First-principles data

Q: What does r2SCAN+rVV10 give for Na2MgBr2Cl2 (Cmmm, no. 65)?
A: The binding energy of a hydrogen-like donor is 247.0 meV, the orbital radius of a hydrogen-like donor is 6.1 Å and the static permittivity that screens a point charge is 5.1.

Task: estimate the r2SCAN meta-GGA result for CuCdGaS3 (I-42d, no. 122).
Answer: binding energy of a hydrogen-like donor 22.5 meV, orbital radius of a hydrogen-like donor 32.3 Å and static permittivity that screens a point charge 9.9

Q: What does DFT (PBEsol) give for Cs3GaO3 (C2/m)?
A: The binding energy of a hydrogen-like donor is 32.0 meV, the orbital radius of a hydrogen-like donor is 14.9 Å and the static permittivity that screens a point charge is 16.1.

Q: What does r2SCAN meta-GGA give for wurtzstannite Cu2ZnGeS4?
A: The binding energy of a hydrogen-like donor is 28.4 meV, the orbital radius of a hydrogen-like donor is 25.8 Å and the static permittivity that screens a point charge is 9.8.

Q: What does r2SCAN meta-GGA give for ordered ZnSe0.2S0.8 (I-4, no. 82)?
A: The binding energy of a hydrogen-like donor is 34.8 meV, the orbital radius of a hydrogen-like donor is 23.6 Å and the static permittivity that screens a point charge is 8.7.

Task: estimate the r2SCAN+rVV10 result for Bi2Sn3Se6 (R-3m).
Answer: binding energy of a hydrogen-like donor 0.1 meV, orbital radius of a hydrogen-like donor 406.2 Å and static permittivity that screens a point charge 205.8

Q: What does r2SCAN meta-GGA give for SrSnGeO5 (P-1, no. 2)?
A: The binding energy of a hydrogen-like donor is 56.1 meV, the orbital radius of a hydrogen-like donor is 12.0 Å and the static permittivity that screens a point charge is 10.9.

Q: What does DFT-LDA give for inverse spinel MgIn2S4 (Imma, no. 74)?
A: The binding energy of a hydrogen-like donor is 10.3 meV, the orbital radius of a hydrogen-like donor is 51.7 Å and the static permittivity that screens a point charge is 13.5.

Q: What does r2SCAN+rVV10 give for Ba5Hf4S13 (I4/mmm)?
A: The binding energy of a hydrogen-like donor is 4.6 meV, the orbital radius of a hydrogen-like donor is 31.4 Å and the static permittivity that screens a point charge is 46.7.

Q: What does r2SCAN+rVV10 give for CuGa5Se8 (P-42m, no. 111)?
A: The binding energy of a hydrogen-like donor is 17.8 meV, the orbital radius of a hydrogen-like donor is 37.2 Å and the static permittivity that screens a point charge is 10.9.

Q: What does r2SCAN+rVV10 give for Ag2HgGeTe3S (P1, no. 1)?
A: The binding energy of a hydrogen-like donor is 6.3 meV, the orbital radius of a hydrogen-like donor is 72.3 Å and the static permittivity that screens a point charge is 15.7.

Task: estimate the r2SCAN meta-GGA result for BaAlF5 (P2_12_12_1, no. 19).
Answer: binding energy of a hydrogen-like donor 201.8 meV, orbital radius of a hydrogen-like donor 5.1 Å and static permittivity that screens a point charge 8.3

Task: estimate the r2SCAN meta-GGA result for BaGe7N10 (Pc, no. 7).
Answer: binding energy of a hydrogen-like donor 18.8 meV, orbital radius of a hydrogen-like donor 23.1 Å and static permittivity that screens a point charge 17.0

Task: estimate the r2SCAN meta-GGA result for Li5AlSi2O8 (P21).
Answer: binding energy of a hydrogen-like donor 284.8 meV, orbital radius of a hydrogen-like donor 4.4 Å and static permittivity that screens a point charge 6.1

Task: estimate the r2SCAN+rVV10 result for MgHg2Se3 (Imm2, no. 44).
Answer: binding energy of a hydrogen-like donor 3.6 meV, orbital radius of a hydrogen-like donor 125.0 Å and static permittivity that screens a point charge 15.8

Q: What does r2SCAN meta-GGA give for CaWN3 (C2/m)?
A: The binding energy of a hydrogen-like donor is 88.1 meV, the orbital radius of a hydrogen-like donor is 4.77 Å and the static permittivity that screens a point charge is 16.7.